## amorphous InGaZnO4 (a-InGaZnO4), Zn atom (bonded to 5 O; 3.54 Å from the defect) at an O vacancy holding one H (charge +1; as H on metal; the missing O was bonded to 1 In, 2 Ga and 1 Zn; nearest metals Ga at 1.9 Å, Zn at 2.1 Å, In at 2.3 Å, Ga at 2.5 Å and Ga at 2.9 Å)
r²SCAN results
remark: not checked against measurements; a learned potential made the glass; without the cell's charged background, about 0.2 eV higher per unit of positive charge; with the core hole its sign may differ
initial-state Zn 1s binding energy relative to the average for zinc in the defect-free film: 0.27 eV
initial-state Zn 1s core-level binding energy shift relative to the same atom in the defect-free structure: 0.37 eV